Computed values

gas-phase bond fission of CF₃NO yielding CF₂NO + F, parent molecule: trifluoronitrosomethane
functional: B2GP-PLYP-D3(BJ)//ωB97X-D3(BJ)
remark: not checked against measurements
bond dissociation energy at 0 K: 4.22 eV

the gas-phase dissociation (SiF3)2O → SiF3OSiF2 + F, parent molecule: hexafluorodisiloxane
functional: ωB97M-V//ωB97X-D3(BJ)
remark: not checked against measurements
bond dissociation energy at 0 K: 7.04 eV

gas-phase dissociation P(OEt) → P + OEt
functional: r2SCAN-D4//ωB97X-D3(BJ)
remark: not checked against measurements; a structure keeps a stray imaginary mode
bond dissociation energy at 0 K: 3.19 eV

gas-phase bond fission of SiH₂(NH₂)₂ yielding SiH(NH₂)₂ + H
functional: B2GP-PLYP-D3(BJ)//ωB97X-D3(BJ)
remark: not checked against measurements
bond dissociation energy at 0 K: 3.88 eV

gas-phase dissociation ReMe3 → ReMe2 + CH3
functional: CCSD(T)//ωB97X-D3(BJ)
remark: not checked against measurements
bond dissociation energy at 0 K: 2.54 eV

the gas-phase dissociation MoOBr → MoBr + O
functional: ωB97M-V//ωB97X-D3(BJ)
remark: not checked against measurements
bond dissociation energy at 0 K: 5.99 eV

gas-phase dissociation GaMe3(CO) → GaMe3 + CO
functional: PBE0-D3(BJ)//ωB97X-D3(BJ)
remark: not checked against measurements
bond dissociation energy at 0 K: 0.18 eV

the gas-phase dissociation GaMe2(OCH2CF3) → GaMe2 + OCH2CF3
functional: ωB97M-V//ωB97X-D3(BJ)
remark: not checked against measurements
bond dissociation energy at 0 K: 4.29 eV

removal of NH₂ from gaseous TeBr(NH₂) to leave TeBr
functional: CCSD(T)//ωB97X-D3(BJ)
remark: not checked against measurements
bond dissociation energy at 0 K: 2.30 eV

gas-phase dissociation GeMe2Br → GeMeBr + CH3
functional: r2SCAN-D4//ωB97X-D3(BJ)
remark: not checked against measurements
bond dissociation energy at 0 K: 1.70 eV

the gas-phase dissociation ZnCl(OCH2CF3) → Zn(OCH2CF3) + Cl
functional: ωB97M-V//ωB97X-D3(BJ)
remark: not checked against measurements
bond dissociation energy at 0 K: 4.47 eV

gas-phase dissociation n-Si4H10 → SiH3SiHSiH2SiH3 + H, parent molecule: tetrasilane
functional: ωB97M-V//ωB97X-D3(BJ)
remark: not checked against measurements
bond dissociation energy at 0 K: 3.66 eV